Computed values

the RPA on formation and cohesion (on PBEsol's orbitals) gives MoSi2-type Au2Al (I4/mmm) an E_coh (RPA) of 3.56 eV per atom and a formation energy in the random phase approximation of -0.34 eV per atom. Experiment gives Au2Al (phase not stated) a formation enthalpy of -25 kcal/mol (298 K).
the RPA on formation and cohesion (on PBEsol's orbitals) predicts that rubidium fluoroborate (Pnma, no. 62) has an E_coh (RPA) of 4.60 eV per atom and a formation energy in the random phase approximation of -3.16 eV per atom. Measurements on it find a formation enthalpy of -1880 kJ/mol, or -3.247 eV/atom.
the RPA on formation and cohesion (on PBEsol's orbitals) predicts that MgAuGa (P-62m) has an E_coh (RPA) of 2.85 eV per atom and a formation energy in the random phase approximation of -0.44 eV per atom.
the RPA on formation and cohesion (on PBEsol's orbitals) predicts that B2 ScAl has an E_coh (RPA) of 3.87 eV per atom and a formation energy in the random phase approximation of -0.46 eV per atom.
the RPA on formation and cohesion (on PBEsol's orbitals) gives Zr2Co3Si (P63/mmc) an E_coh (RPA) of 5.45 eV per atom.
the RPA on formation and cohesion (on PBEsol's orbitals) gives Ti2Si (I4/mcm, no. 140) an E_coh (RPA) of 5.02 eV per atom.
the RPA on formation and cohesion (on PBEsol's orbitals) gives MgCoGe (Pnma, no. 62) an E_coh (RPA) of 3.39 eV per atom.
the RPA on formation and cohesion (on PBEsol's orbitals) gives Ti2Al3 (P4/m, no. 83) an E_coh (RPA) of 4.09 eV per atom.
the RPA on formation and cohesion (on PBEsol's orbitals) predicts that rock-salt stannous telluride has an E_coh (RPA) of 2.91 eV per atom. As measured, it has a cohesive energy of 568 kJ/mol, or 2.94 eV per atom (heats of formation).